At the G0W0 with spin-orbit coupling level, CsHgLiS₂ in I4̄m2 shows a calculated band gap Eg of 2.70 eV.